{"compound": "CaHOF", "space_group": "Pmn21, orthorhombic", "system": "(100) surface plane, 8.8 Å thick film", "method": "DFT-PBEsol", "γ_surf [J m-2]": 0.82}
{"compound": "Ho2Fe6BC3", "space_group": "P-6m2, hexagonal", "method": "mBEEF", "magnetic moment [μ_B/atom]": 0.77}